{"compound": "RbNaCdSe2", "space_group": "Cccm", "method": "SevenNet-0 (machine-learned potential)", "shear modulus (Hill average) [GPa]": 5.12, "Young's modulus (Hill average) [GPa]": 13.65, "highest zone-centre vibration of the computed cell [cm⁻¹]": 185.2, "Poisson's ratio (Hill average)": 0.334, "longitudinal speed of sound in a polycrystal [km/s]": 2.273, "transverse speed of sound in a polycrystal [km/s]": 1.136}
{"compound": "PtTa2S2Se4", "space_group": "C2/m", "system": "sheet, 2 layers", "method": "r2SCAN+D3(BJ)", "calculated band gap [eV]": 0.00}
{"compound": "In2SnBr2I2", "space_group": "P-1", "method": "r²SCAN", "calculated widest gap near the Fermi level [eV]": 1.333, "calculated gap between filled and empty levels [eV]": 1.333}
{"compound": "Zr2AgZn6", "space_group": "No. 191", "system": "neutral zirconium monovacancy (VZr), 27-atom supercell, elemental reference states", "method": "optB88-vdW", "remark": "doubtful: it includes the strain energy of another functional's geometry", "formation energy [eV]": 2.73}